{"compound": "Au₂ZnAt₄", "space_group": "P-42m", "system": "Cd_Zn defect, 1 out of 4", "method": "PBEsol0", "calculated widest gap near the Fermi level [eV]": 1.602, "calculated gap between filled and empty levels [eV]": 1.602}